DFT results

Compound & Space group & Functional & Result \\
\hline
Y2InAlC & P4/mmm & DFT (r2SCAN) & states at the Fermi level 0.22 per eV per atom \\
monoclinic SrMn$_7$N$_{10}$ & #7 & DFT (r2SCAN) & mean Bader charge (Sr) 1.64 e; mean Bader charge (Mn) 1.55 e; mean Bader charge (N) -1.25 e \\
hexagonal Zr$_2$CSb & #194 & DFT (r2SCAN) & shear modulus 58.2 GPa; Young's modulus 154 GPa; Poisson ratio 0.32; density 7.28 g/cm³; hydrostatic bulk modulus 143 GPa; universal anisotropy index 1.9 \\
cubic CaBe$_{13}$ & #226 & DFT (r2SCAN) & unscreened plasma energy of free electrons 3.07 eV; lowest plasmon 16.96 eV; plasmonic quality −ε1/ε2 at 633 nm 0.00; sunlight absorbed by an opaque piece 45 %; daylight through a 10 nm film 21 %; mean interband ε2 from 800 to 2500 nm 27 \\